{"compound": "Sc4Si3", "space_group": "Pnma", "method": "DFT-r2SCAN", "formation energy per atom [eV atom⁻¹]": -0.80}